DFT results

r2SCAN+rVV10 run on Tm6CoBi2 (P-62m) finished: d_NN(Tm–Co) = 2.79 angstrom, d_NN(Tm–Bi) = 3.20 angstrom
r2SCAN meta-GGA run on SrCu4BiP2 (P4/mmm) finished: d_NN(Cu–P) = 2.27 angstrom, d_NN(Cu–Bi) = 2.81 angstrom, d_NN(Sr–P) = 3.23 angstrom
r2SCAN meta-GGA run on Y2Co2Sn (C2/c) finished: first-neighbor distance r(Co–Co) = 2.20 angstrom, d_NN(Co–Sn) = 2.68 angstrom, d_NN(Y–Co) = 2.93 angstrom
r2SCAN meta-GGA run on MnGeOS (P4/nmm) finished: d_NN(Mn–O) = 2.03 angstrom, d_NN(Ge–S) = 2.37 angstrom
r2SCAN meta-GGA run on Ba2Ag3Al (Fmmm) finished: d_NN(Ag–Al) = 2.63 angstrom, d_NN(Ba–Ag) = 3.56 angstrom
r2SCAN meta-GGA run on V13Mn2 (P-1) finished: d_NN(V–Mn) = 2.47 angstrom, first-neighbor distance r(V–V) = 2.52 angstrom
r2SCAN meta-GGA run on CaY2PtO6 (P21/c) finished: d_NN(Pt–O) = 2.01 angstrom, d_NN(Ca–O) = 2.22 angstrom, d_NN(Y–O) = 2.24 angstrom
r2SCAN meta-GGA run on Ti5Mn4Ir (P4/mmm) finished: d_NN(Ti–Mn) = 2.56 angstrom, d_NN(Ti–Ir) = 2.68 angstrom
r2SCAN meta-GGA run on WIrB4 (P-6m2) finished: first-neighbor distance r(B–B) = 1.84 angstrom, d_NN(Ir–B) = 2.19 angstrom, d_NN(W–B) = 2.21 angstrom
r2SCAN meta-GGA run on Sc2PdB6 (Pbam) finished: first-neighbor distance r(B–B) = 1.70 angstrom, d_NN(Pd–B) = 2.30 angstrom, d_NN(Sc–B) = 2.49 angstrom
r2SCAN+rVV10 run on H2SI2 (P21/c) finished: d_NN(H–S) = 1.35 angstrom, d_NN(H–I) = 2.71 angstrom, d_NN(S–I) = 2.81 angstrom
r2SCAN meta-GGA run on Y6RhSe5 (C2/m) finished: d_NN(Y–Rh) = 2.72 angstrom, d_NN(Y–Se) = 2.91 angstrom